* P5Sc4Zr [No. 194]: r2SCAN meta-GGA calculated band gap 0.00 eV